| formula | space group | case | theory | remark | result |
|---|---|---|---|---|---|
| PdRu3 | Pm-3m | (111) facet, 17.5 Å thick | DFT-PBEsol | - | mean density of states in a window of roughly ±0.2 eV centred on E_F 1.233 states/eV per atom |
| MoSiC2 | P6_3mc | neutral vacancy on the molybdenum sublattice, 32-atom simulation cell, with respect to the elemental phases | DFT (LDA) | doubtful: it includes the strain energy of another functional's geometry | formation enthalpy 3.0 eV |
| Ru2CoCu | Pmmm | (110) facet, 8.4 Å thick | WC | doubtful | mean density of states in a window of roughly ±0.2 eV centred on E_F 1.488 states/eV per atom |
| HfZrTi2S8 | P2/m | - | DFT (LDA) | doubtful: it includes the strain energy of another functional's geometry | E_f -1.6 eV atom⁻¹ |